First-principles data

When a neutral O vacancy defect (VO) in rhombohedral perovskite LaNiO$_3$ is calculated with DFT-PBEsol, the ΔM$_{tot}$ per vacancy is 0.55 μB.
When a neutral O vacancy defect (VO) in kieserite-type CoSO$_4$·H$_2$O is calculated with r2SCAN+U, the ΔM$_{tot}$ per vacancy is 0.00 μB.